First-principles data

Formula, Space group, Case, Functional, Incompressibility [GPa], measured
Ni4B3, "C222_1, No. 20", -, DFT-r2SCAN, 263, -
Ta11TcGe24, "C2, No. 5", -, DFT-r2SCAN, 154, -
Zn2SiS4, "I-4, No. 82", -, DFT-r2SCAN, 53, -
Ta2WCo3Ga2As, "C222, No. 21", -, DFT-r2SCAN, 206, -
Ca3N2, Ia-3, -, DFT-r2SCAN, 73, -
Y4Ir3TaO14, "R-3m, No. 166", -, DFT-r2SCAN, 210, -
Ru3Pt, R-3m, -, DFT-r2SCAN, 315, -
Hf3TaC4, "Cmmm, No. 65", -, DFT-r2SCAN, 270, -
Li4CaSi2S2, "P-3m1, No. 164", -, DFT-r2SCAN, 49, -
Al2O3 (alumina), "R-3, No. 148", -, DFT-r2SCAN, 191, "Al2O3 (corundum, R-3c): bulk modulus 251 GPa"
Ti4Al3Bi, "P4/nmm, No. 129", -, r2SCAN+rVV10, 68, -
ZrCoSn, F-43m, -, DFT-r2SCAN, 120, -
Ag5CuB10O18, "P2_1, No. 4", -, DFT-r2SCAN, 88, -
CsIr4Al3Sb, "P4/nmm, No. 129", -, r2SCAN+rVV10, 56, -
Pd2B, "Pnnm, No. 58", -, DFT-r2SCAN, 185, -
Tl2Mo3O12, "R-3, No. 148", -, r2SCAN+U, 15, -
HfTiTc, "I4mm, No. 107", NM calculation, DFT-r2SCAN, 150, -
Nd4Si2O7Te2S, I41/amd, -, DFT-r2SCAN, 104, -
TaNiPt, "I4mm, No. 107", -, DFT-r2SCAN, 252, -
Rh2In2Sn, "P2_1/m, No. 11", -, DFT-r2SCAN, 133, -
AgNb3F18, "R-3, No. 148", -, r2SCAN+rVV10, 22, -
SrSnTe2, "Pm, No. 6", -, DFT-r2SCAN, 27, -
BiFeO4, "I4_1md, No. 109", -, r2SCAN+U, 169, -
KNiIn4, "Cmcm, No. 63", -, DFT-r2SCAN, 41, -
Yb2Pa2O7, "Fd-3m, No. 227", -, DFT-r2SCAN, 115, -
DyFeO3, Pnma, -, r2SCAN+U, 197, -
PtCu2Ag5, "P4/mmm, No. 123", -, DFT-r2SCAN, 130, -
TiNi6Pt4ZnAl8, "P4mm, No. 99", -, DFT-r2SCAN, 183, -
eringaite (calcium scandium silicate), -, -, DFT-r2SCAN, 144, -
Mg3Cu3Ga8, "Immm, No. 71", -, DFT-r2SCAN, 78, -
Ba2Gd2Co6B6Br, "I4/mmm, No. 139", -, DFT-r2SCAN, 102, -
Mg4NiV3P16O48, "P-1, No. 2", -, r2SCAN+U, 68, -